Calculated properties

Within DFT-PBEsol, cooperite (PtS) (+1% uniaxial strain along [001]) is found to have a transverse speed of sound in a polycrystal of 1.833 km/s and an elastic Debye temperature of 234.3 K.

ordered Mg0.5Zn0.5S0.5Se0.5 (#25) was studied in DFT-PBEsol, where its transverse speed of sound in a polycrystal equals 2.415 km/s and its elastic Debye temperature equals 286.5 K.